DFT results

gaseous TaCl(NMe2)⁺, triplet, cation of: chloro(dimethylamido)tantalum
functional: ωB97X-D3(BJ)
remark: a ground state's spin is unsure
interatomic distance d(Ta-Cl): 2.236 angstrom
interatomic distance d(Ta-N): 1.880 angstrom
Cl–Ta–N valence angle: 127 degrees

amorphous InGaO_x (In/Ga = 1/1), O atom (bonded to 2 In and 1 Ga; to 3 In and 1 Ga without the defect; 2.19 Å from the defect) at an O vacancy (charge +2; the missing O was bonded to 2 In and 1 Ga; nearest metals In at 2.2 Å, In at 2.2 Å, Ga at 2.3 Å, Ga at 3.5 Å and Ga at 3.5 Å)
functional: LAK on r2SCAN geometries
remark: such values missed their lab check; a learned potential made the glass
oxygen-17 quadrupolar coupling C_Q: 4.95 MHz

gaseous ZrCl(OH)⁺, doublet, cation of: chloro(hydroxo)zirconium
functional: ωB97X-D3(BJ)
Hirshfeld charge on Zr: 1.13 e
Hirshfeld charge on Cl: -0.07 e
net Hirshfeld charge of the hydroxide ligand: -0.06 e
Hirshfeld atomic spin population of zirconium: 0.98
Hirshfeld atomic spin population of chlorine: 0.01
Hirshfeld Nα − Nβ for the hydroxo ligand: 0.01

gaseous Te(SiMe3)F, name: fluoro(trimethylsilyl)tellurium
functional: ωB97M-V without VV10//ωB97X-D3(BJ)
remark: not checked against measurements
mean static electronic polarisability: 15.7 Å^3